Formula & Symmetry & System & Functional & Remark & Average magnitude of the atomic magnetic moments [μ_B] & Maximum absolute atomic magnetic moment [μ_B] \\
\hline
Co & P63/mmc & randomly located nitrogen interstitial defects (N_i), 6.2 per 100 lattice sites, begun with parallel moments & LDA on PBEsol geometries & - & 1.30 & 1.66 \\
Os2Al3 & I4/mmm & site-exchange disorder, long-range order parameter 0.00, where 1 is ordered and 0 random, begun with parallel moments & PBEsol & the lattice partly rebuilt itself on relaxing; a cell changed shape, which a film might not allow & 0.00 & 0.00 \\
Al3V & I4/mmm & randomly located aluminum vacancy defects (V_Al), D022 structure, 6.2 per 100 lattice sites, or 8% of the Al sites, begun with parallel moments & r2SCAN on PBEsol geometries & a cell changed shape, which a film might not allow; this functional tends to overestimate metals' moments & 0.23 & 2.12 \\